DFT results

Hf4NbGa3 [I4/mmm] by SG4 → formation energy from the elements -0.40 eV/atom
orthorhombic Co2Cu3Al4 [No. 47] by DFT-PBEsol → formation energy from the elements 0.19 eV/atom
orthorhombic MgHg2Zn2Te5 [No. 20] by DFT-PBEsol (remark: doubtful: it relaxed to a cell whose proportions differ from the given one's by over 8%) → formation energy from the elements -0.37 eV/atom
monoclinic MgGeS3 [No. 15] by SCAN (remark: doubtful: it includes the strain energy of another functional's geometry) → formation energy from the elements -0.87 eV/atom
rhombohedral potassium lead tribromide [No. 167] by DFT-r2SCAN → formation energy from the elements -1.53 eV/atom
monoclinic Ba5BiSbO2 [No. 8] by rMS-RPBEl (remark: doubtful: it includes the strain energy of another functional's geometry) → formation energy from the elements -1.63 eV/atom
rhombohedral V3IrNi3Si5 [No. 160] by DFT-r2SCAN (remark: doubtful: it includes the strain energy of another functional's geometry) → formation energy from the elements -0.32 eV/atom
rhombohedral Hg4MgSe2Te3 [No. 160] by DFT-r2SCAN → formation energy from the elements -0.41 eV/atom
Ti3Co2Cu [P4/mmm] by rMS-RPBEl (remark: doubtful: it includes the strain energy of another functional's geometry) → formation energy from the elements -0.28 eV/atom
orthorhombic CoCu6 [No. 69] by DFT-PBEsol → formation energy from the elements 0.09 eV/atom
monoclinic nickel germanide [No. 12] by SCAN+rVV10 → formation energy from the elements -0.24 eV/atom
rhombohedral Au2CuIn4 [No. 166] by DFT-r2SCAN → formation energy from the elements -0.21 eV/atom
monoclinic Ge2PtSe2Te2 [No. 12] by PET-OMat-S (machine-learned potential) (remark: doubtful: it includes the strain energy of another functional's geometry) → formation energy from the elements -0.26 eV/atom
monoclinic TiSn3S4Te4 [No. 5] by WC (remark: doubtful: it includes the strain energy of another functional's geometry) → formation energy from the elements -0.42 eV/atom
monoclinic Nb2GaCl6 [No. 12] by rev-vdW-DF2 → formation energy from the elements -1.29 eV/atom
monoclinic GaAlBP3 [No. 8] by DFT-PBEsol → formation energy from the elements -0.33 eV/atom